According to optB88-vdW//rev-vdW-DF2, SiHF$_2$* → SiF$_2$* + H* on Rh(100) (remark: the same calculation in rev-vdW-DF2 missed its lab check; no saddle was found on the path) has a maximum energy along the proposed reaction path, relative to the adsorbed reactant of 0.00 eV.
According to RPBE//rev-vdW-DF2, SiH$_2$Cl$_2$(ads) → SiHCl$_2$(ads) + H(ads) on Si-terminated NbSi$_2$(10$\bar{1}$2), CH$_3$-precovered at 7.8 nm⁻² (slab cell with a surface area of 1.53 nm²) (remark: the surface itself rearranges; it may split as it lands; the layer rearranges into a higher form than its reference, and a lower one may exist; may include a further rebuilding of the surface; the barrier may be far too high, as the top wasn't joined to the reactant; no saddle, as the path falls straight to the products; the reactant is unbound in this method, so this means little) has a maximum energy along the proposed reaction path, relative to the adsorbed reactant of 1.83 eV.
At the optB88-vdW//rev-vdW-DF2 level, the reaction Al(CH3)3* → Al(CH3)2* + CH3* on Al/Ir-terminated IrAl(110) precovered with 2.9 CH2CHCH2 per nm² (1.02 nm² cell) (remark: the same calculation in rev-vdW-DF2 missed its lab check on clean surfaces' barriers; a bond is so stretched that an adsorbate may be little more than its pieces; an adsorbed state may be short-lived; it may split as it lands; no saddle, as the path falls straight to the products) shows a maximum energy along the proposed reaction path, relative to the adsorbed reactant of 0.10 eV.
According to r²SCAN+rVV10//rev-vdW-DF2, the dissociation of adsorbed SiHCH3 into adsorbed SiCH3 and H on Mo/Si-terminated tetragonal MoSi2(110) (remark: the same calculation in rev-vdW-DF2 missed its lab check; no saddle was found on the path; the top lies below the separated reactants or products) has a maximum energy along the proposed reaction path, relative to the adsorbed reactant of 0.08 eV.
At the RPBE//rev-vdW-DF2 level, the dissociation of adsorbed Ni(CO)$_4$ into adsorbed Ni(CO)$_3$ and CO on the Al/Ni-terminated NiAl(110) surface bearing 2.1 CH$_3$CH(CH$_2$)CH$_3$ per nm² (slab cell with a surface area of 0.94 nm²) (remark: an adsorbed state may be short-lived; no saddle, as the path falls straight to the products; the reactant is unbound in this method, so this means little; the top lies below the separated reactants or products) shows a maximum energy along the proposed reaction path, relative to the adsorbed reactant of -0.23 eV.
According to rev-vdW-DF2, the reaction AlH(CH3)2* → AlH(CH3)* + CH3* on Al-terminated RuAl(100) precovered with 3.1 (Cp) per nm² (slab cell with a surface area of 1.61 nm²) (remark: this method missed its lab check on clean surfaces' barriers; an adsorbed state may be short-lived; no saddle, and the path may rise further) has a maximum energy along the proposed reaction path, relative to the adsorbed reactant of 0.55 eV.
At the r²SCAN+rVV10//rev-vdW-DF2 level, the reaction MoO2Br2* → MoOBr2* + O* on Si-terminated Mo3Si(110) precovered with 7.4 Br per nm² (1.35 nm² cell) (remark: the same calculation in rev-vdW-DF2 missed its lab check on clean surfaces' barriers; the layer rearranges into a higher form than its reference, and a lower one may exist; no saddle, and the path may rise further) shows a maximum energy along the proposed reaction path, relative to the adsorbed reactant of 0.47 eV.
According to RPBE//rev-vdW-DF2, the reaction Al(C2H5)2(Cp)* → Al(C2H5)(Cp)* + C2H5* on Al-terminated Ni2Al3(10-11) (remark: an adsorbate's ring lies on the surface, and has nearly left its metal; no saddle was found on the path) has a maximum energy along the proposed reaction path, relative to the adsorbed reactant of 0.34 eV.
According to RPBE//rev-vdW-DF2, the reaction AlCl3* → AlCl2* + Cl* on Al-terminated γ-TiAl(110) precovered with 8.8 CH3 per nm² (1.37 nm² cell) (remark: the surface itself rearranges; the layer rearranges into a lower form than its reference; the layer has a lower arrangement that the search missed; counts from the reactant's rearranged layer; the search may have missed a lower arrangement of the layer; may include a further rebuilding of the surface; the layer is metastable; no saddle, and the path may rise further; the reactant is unbound in this method, so this means little) has a maximum energy along the proposed reaction path, relative to the adsorbed reactant of 0.11 eV.
At the RPBE//rev-vdW-DF2 level, *MoO$_2$Cl$_2$ → *MoO$_2$Cl + *Cl on CH$_3$*-precovered Mo(321), 7.2 CH$_3$* nm⁻² (slab cell with a surface area of 1.11 nm²) (remark: the layer rearranges into a higher form than its reference, and a lower one may exist; the barrier may be too high, as the path starts above the reactants' lowest state; the search may have missed a lower arrangement of the layer; no saddle was found on the path) shows a maximum energy along the proposed reaction path, relative to the adsorbed reactant of 0.62 eV.
According to RPBE//rev-vdW-DF2, HCOOH* → COOH* + H* on Ru(0001) at a TMM precoverage of 2.9 nm⁻² (1.02 nm² cell, tmm: trimethylenemethane) (remark: the barrier may be far too high, as the top wasn't joined to the reactant; no saddle, as the path falls straight to the products; the reactant is unbound in this method, so this means little) has a maximum energy along the proposed reaction path, relative to the adsorbed reactant of 0.36 eV.
According to rev-vdW-DF2, the reaction Ni(CH3NC(CH3)NCH2)* → Ni* + CH3NC(CH3)NCH2* on Ni/Si-terminated NiSi(010) (axes b < a < c) (remark: this method missed its lab check; the barrier may be far too high, as the top wasn't joined to the reactant; no saddle, as the path falls straight to the products) has a maximum energy along the proposed reaction path, relative to the adsorbed reactant of 0.37 eV.
According to rev-vdW-DF2, BH$_2$OC(CF$_3$)(CHC(CF$_3$)(O))(ads) → BHOC(CF$_3$)(CHC(CF$_3$)(O))(ads) + H(ads) on Ir(111) (remark: this method missed its lab check; a bond is so stretched that an adsorbate may be little more than its pieces; a lower, chelated state may have been missed; the path may not begin at the reactant's pose; no saddle was found on the path) has a maximum energy along the proposed reaction path, relative to the adsorbed reactant of 0.00 eV.
At the optB88-vdW//rev-vdW-DF2 level, the reaction AlH(CH3)2* → AlH(CH3)* + CH3* on Al/Rh-terminated RhAl(110) precovered with 5.9 Cl per nm² (1.01 nm² cell) (remark: the same calculation in rev-vdW-DF2 missed its lab check on clean surfaces' barriers; a bond is so stretched that an adsorbate may be little more than its pieces; the layer rearranges into a higher form than its reference, and a lower one may exist; it may split as it lands; no saddle, and the path may rise further) shows a maximum energy along the proposed reaction path, relative to the adsorbed reactant of 0.35 eV.
According to r²SCAN+rVV10//rev-vdW-DF2, hydrogen transfer from adsorbed Si$_2$H$_6$ to the Si-terminated TiSi(210) surface (b < c < a setting) to form adsorbed SiH$_3$SiH$_2$ (remark: the same calculation in rev-vdW-DF2 missed its lab check; an adsorbate has partly split; the barrier may be far too high, as the path may not begin at the reactant's lowest pose; no saddle, as the path falls straight to the products) has a maximum energy along the proposed reaction path, relative to the adsorbed reactant of 0.34 eV.
According to r²SCAN+rVV10//rev-vdW-DF2, SiBrI$_2$(ads) → SiBrI(ads) + I(ads) on clean Si-terminated ZrSi$_2$(021), axes c < a < b (remark: the same calculation in rev-vdW-DF2 missed its lab check; no saddle, as the path falls straight to the products) has a maximum energy along the proposed reaction path, relative to the adsorbed reactant of 0.00 eV.